According to r2SCAN, Ni54Ti27Mo19 metallic glass (remark: a learned potential made the glass) has a specific heat capacity in the harmonic approximation at 100 K of 0.229 J/g·K, a specific heat capacity in the harmonic approximation at 150 K of 0.302 J/g·K, a specific heat capacity in the harmonic approximation at 200 K of 0.338 J/g·K, a specific heat capacity in the harmonic approximation at 250 K of 0.357 J/g·K, a specific heat capacity in the harmonic approximation at 300 K of 0.369 J/g·K and a specific heat capacity in the harmonic approximation at 400 K of 0.380 J/g·K.

At the r2SCAN+rVV10 level, amorphous Ta56Pb29Ti8Ge7 oxide (remark: a learned potential made the glass; this method failed its lab check; its conductivities tend to be low) shows an AF thermal conductivity at 600 K of 0.648 W m-1 K-1.

At the r2SCAN with HSE06's shift level, a-As42Sb17Te12Se29 (remark: a learned potential made the glass; this method failed a lab check: Tauc gap, between like materials) shows a calculated Tauc bandgap Eg of 1.025 eV.

According to r2SCAN+rVV10, a-Ga6Ge25Sb14Se55 (remark: a learned potential made the glass) has a specific heat capacity in the harmonic approximation at 500 K of 0.296 J/g·K and a specific heat capacity in the harmonic approximation at 600 K of 0.298 J/g·K.

At the r2SCAN+rVV10 level, a-(In2O3)0.471(SnO2)0.265(ZnO)0.191(SiO2)0.074 (remark: a learned potential made the glass) shows a Cahill-Pohl lower limit to the thermal conductivity at 300 K of 0.94 W m-1 K-1, a Cahill-Pohl minimum thermal conductivity at high temperature of 1.1 W m-1 K-1, a longitudinal sound speed cL of 5.18 km/s and a transverse elastic wave velocity of 2.62 km/s.

According to HSE06, a silicon-for-aluminum substitution (SiAl) in a-Al25Hf12.5O62.5 (at.%) (remark: this method missed its lab check; a learned potential made the glass; only 3 of 6 sites gave a value) has a standard deviation of the vertical 0 → +1 trap level above the valence band edge, taken over sites of 1.14 eV.

According to r2SCAN+rVV10, a-(SiO2)0.718(Al2O3)0.192(P2O5)0.09 (remark: a learned potential made the glass) has a mean Z*_Al of 2.72 e, a mean Z*_O of -1.61 e, a mean Z*_P of 3.49 e and a mean Z*_Si of 3.20 e.

According to r2SCAN+rVV10, amorphous Si52Al28B20 oxide (remark: a learned potential made the glass; this method failed its lab check; its conductivities tend to be low) has a thermal conductivity at 300 K from Allen-Feldman theory of 0.872 W m-1 K-1 and a thermal diffusivity (300 K) of 0.470 mm²/s.

According to r2SCAN+rVV10, amorphous Ge26Sn5Se69 (remark: a learned potential made the glass; this method failed its lab check; its conductivities tend to be low) has a thermal conductivity at 300 K from Allen-Feldman theory of 0.146 W m-1 K-1 and a thermal diffusivity (300 K) of 0.114 mm²/s.

At the r2SCAN level, a-As30Te9Se61 (remark: a learned potential made the glass) shows a static dielectric constant of 13.739.

At the HSE06 level, interstitial Fe in amorphous Si2N2O (remark: this method failed its lab check in oxides; a learned potential made the glass) shows a site-to-site spread (1σ) of the (+2/+1) transition level above the valence band maximum of 0.44 eV, a site-to-site spread (1σ) of the (+1/0) transition level above the valence band maximum of 0.48 eV and a site-to-site spread (1σ) of the (+2/0) transition level above the valence band maximum of 0.30 eV.

According to r2SCAN+rVV10, a-AlO0.766N0.49 (remark: a learned potential made the glass) has a mean Z*_Al of 2.66 e, a mean Z*_N of -2.28 e and a mean Z*_O of -2.00 e.

At the r2SCAN+rVV10 level, a-Hf0.84Mg0.16O1.315N0.35 (remark: a learned potential made the glass) shows a specific heat capacity in the harmonic approximation at 100 K of 0.118 J/g·K, a specific heat capacity in the harmonic approximation at 150 K of 0.175 J/g·K, a specific heat capacity in the harmonic approximation at 200 K of 0.220 J/g·K, a specific heat capacity in the harmonic approximation at 250 K of 0.254 J/g·K, a specific heat capacity in the harmonic approximation at 300 K of 0.279 J/g·K and a specific heat capacity in the harmonic approximation at 400 K of 0.311 J/g·K.

According to r2SCAN, amorphous Fe63Co26P11 (remark: a learned potential made the glass) has a density d of 7.64 g/cm^3.

According to r2SCAN, a-(SiO2)0.663(MgO)0.284(Al2O3)0.053 (remark: a learned potential made the glass) has a static dielectric constant of 5.526.

At the HSE06 level, a vacancy on the oxygen site (VO) in a-Ta28.57O71.43 (at.%) (remark: this method missed its lab check; a learned potential made the glass; only 3 of 12 sites gave a value) shows a standard deviation of the vertical +1 → 0 trap level above the valence band edge, taken over sites of 0.18 eV.